Simulation summary

Compound, System, Method, Remark, Result
"fluorine incorporated in place of oxygen in an amorphous oxide of In, Ga and Zn in the atomic ratio 4:1:1", "at an O site with original In–O bond lengths of 2.05, 2.18, 2.26 and 2.46 Å", DD-PBE0, a learned potential made the glass; not checked against measurements; one site in one model, "energy of reaction of ½F2 with the oxygen vacancy of charge 0 to give a filled site of charge +1 (Fermi level at the bottom of the conduction band, negative if energetically favourable) -4.62 eV; energy of reaction of ½F2 with the oxygen vacancy of charge +2 to give a filled site of charge +1 (Fermi level at the bottom of the conduction band, negative if energetically favourable) -4.27 eV"
N on O's site in amorphous Ga-Zn oxide (Ga:Zn = 1:1), "at an O site originally bonded to Ga at 1.92 Å, Ga at 1.96 Å, Zn at 2.00 Å, Zn at 2.21 Å", r²SCAN, "a learned potential made the glass; not checked against measurements, and a related check on crystals missed; one site in one model", "energy of reaction of ½N2 with the oxygen vacancy of charge 0 to give a filled site of charge -1 (Fermi level at the bottom of the conduction band, negative if energetically favourable) -1.05 eV; energy of reaction of ½N2 with the oxygen vacancy of charge +2 to give a filled site of charge -1 (Fermi level at the bottom of the conduction band, negative if energetically favourable) -1.39 eV"
one F atom replacing one O atom in amorphous In-Ga oxide (In:Ga atomic ratio 3:1), at an O site with original bond lengths of 1.93 and 1.93 Å (Ga–O) and 2.13 Å (In–O), r²SCAN, a learned potential made the glass; not checked against measurements; one site in one model, "energy of reaction of ½F2 with the oxygen vacancy of charge 0 to give a filled site of charge +1 (Fermi level at the bottom of the conduction band, negative if energetically favourable) -4.82 eV; energy of reaction of ½F2 with the oxygen vacancy of charge +2 to give a filled site of charge +1 (Fermi level at the bottom of the conduction band, negative if energetically favourable) -3.61 eV"
substitutional F at the O site in low-density amorphous InGaZnO4 (ρ = 4.75 g/cm³), site average, HISS, a learned potential made the glass; not checked against measurements; the sites that gave a value needn't be typical, "energy of reaction of ½F2 with the oxygen vacancy of charge +2 to give a filled site of charge +1 (Fermi level at the bottom of the conduction band, negative if energetically favourable) -5.67 eV"
"fluorine incorporated in place of oxygen in an amorphous oxide of In, Ga and Zn in the atomic ratio 1:2:1", "at an O site with original Ga–O bond lengths of 1.82, 1.85 and 2.09 Å", r²SCAN, a learned potential made the glass; not checked against measurements; one site in one model, "energy of reaction of ½F2 with the oxygen vacancy of charge 0 to give a filled site of charge +1 (Fermi level at the bottom of the conduction band, negative if energetically favourable) -4.20 eV; energy of reaction of ½F2 with the oxygen vacancy of charge +2 to give a filled site of charge +1 (Fermi level at the bottom of the conduction band, negative if energetically favourable) -4.86 eV"
one N atom replacing one O atom in amorphous In-Zn oxide (In:Zn atomic ratio 1:5), O site originally coordinated by two Zn at 2.00 and 2.11 Å and two In at 2.15 and 2.21 Å, HSE06 (relaxed in HSE06), "a learned potential made the glass; not checked against measurements, and a related check on crystals missed; one site in one model", "energy of reaction of ½N2 with the oxygen vacancy of charge 0 to give a filled site of charge -1 (Fermi level at the bottom of the conduction band, negative if energetically favourable) 1.12 eV; energy of reaction of ½N2 with the oxygen vacancy of charge +2 to give a filled site of charge -1 (Fermi level at the bottom of the conduction band, negative if energetically favourable) 1.48 eV"
one N atom replacing one O atom in amorphous Ga-Zn oxide (Ga:Zn atomic ratio 2:1), "at an O site with original Ga–O bond lengths of 1.85, 1.90 and 1.90 Å", HSE06 (relaxed in HSE06), "a learned potential made the glass; not checked against measurements, and a related check on crystals missed; one site in one model", "energy of reaction of ½N2 with the oxygen vacancy of charge 0 to give a filled site of charge -1 (Fermi level at the bottom of the conduction band, negative if energetically favourable) -0.75 eV; energy of reaction of ½N2 with the oxygen vacancy of charge +2 to give a filled site of charge -1 (Fermi level at the bottom of the conduction band, negative if energetically favourable) -2.31 eV"
N on O's site in amorphous In-Ga-Zn oxide (In:Ga:Zn = 2:1:2), "at an O site originally bonded to Ga at 1.82 Å, Ga at 1.85 Å, Zn at 1.98 Å", DD-PBE0, "a learned potential made the glass; not checked against measurements, and a related check on crystals missed; one site in one model", "energy of reaction of ½N2 with the oxygen vacancy of charge 0 to give a filled site of charge -1 (Fermi level at the bottom of the conduction band, negative if energetically favourable) -0.18 eV; energy of reaction of ½N2 with the oxygen vacancy of charge +2 to give a filled site of charge -1 (Fermi level at the bottom of the conduction band, negative if energetically favourable) -0.32 eV"
F on O's site in amorphous In-Ga oxide (In:Ga = 1:5), "at an O site originally bonded to Ga at 1.80 Å, Ga at 1.85 Å, Ga at 1.95 Å", HISS, a learned potential made the glass; not checked against measurements; one site in one model, "energy of reaction of ½F2 with the oxygen vacancy of charge 0 to give a filled site of charge +1 (Fermi level at the bottom of the conduction band, negative if energetically favourable) -3.59 eV; energy of reaction of ½F2 with the oxygen vacancy of charge +2 to give a filled site of charge +1 (Fermi level at the bottom of the conduction band, negative if energetically favourable) -6.41 eV"
one N atom replacing one O atom in amorphous In-Ga oxide (In:Ga atomic ratio 1:2), "at an O site with original Ga–O bond lengths of 1.86, 1.87 and 2.06 Å", HSE, "a learned potential made the glass; not checked against measurements, and a related check on crystals missed; one site in one model", "energy of reaction of ½N2 with the oxygen vacancy of charge 0 to give a filled site of charge -1 (Fermi level at the bottom of the conduction band, negative if energetically favourable) -0.15 eV; energy of reaction of ½N2 with the oxygen vacancy of charge +2 to give a filled site of charge -1 (Fermi level at the bottom of the conduction band, negative if energetically favourable) 0.17 eV"
"fluorine incorporated in place of oxygen in an amorphous oxide of In, Ga and Zn in the atomic ratio 4:2:3", "at an O site with original In–O bond lengths of 2.07, 2.10 and 2.17 Å", HSE, a learned potential made the glass; not checked against measurements; one site in one model, "energy of reaction of ½F2 with the oxygen vacancy of charge 0 to give a filled site of charge +1 (Fermi level at the bottom of the conduction band, negative if energetically favourable) -4.24 eV; energy of reaction of ½F2 with the oxygen vacancy of charge +2 to give a filled site of charge +1 (Fermi level at the bottom of the conduction band, negative if energetically favourable) -4.07 eV"
one N atom replacing one O atom in amorphous Ga-Zn oxide (Ga:Zn atomic ratio 1:5), "O site, original bond lengths 1.80 Å (Ga), 1.89 Å (Zn), 1.98 Å (Zn)", HSE06 (relaxed in HSE06), "a learned potential made the glass; not checked against measurements, and a related check on crystals missed; one site in one model", "energy of reaction of ½N2 with the oxygen vacancy of charge 0 to give a filled site of charge -1 (Fermi level at the bottom of the conduction band, negative if energetically favourable) 0.67 eV; energy of reaction of ½N2 with the oxygen vacancy of charge +2 to give a filled site of charge -1 (Fermi level at the bottom of the conduction band, negative if energetically favourable) -0.25 eV"